First-principles data

The Te vacancy (V_Te) in CdTe (charge 0, atom: Cd with 3 Te at 2.76 to 2.77 Å, 3.4 Å from the defect) was studied in PBEsol ΔSCF on r²SCAN geometries (remark: such values missed their lab check, which had only other elements), where its Cd 3d core-level shift relative to the perfect crystal equals 0.43 eV.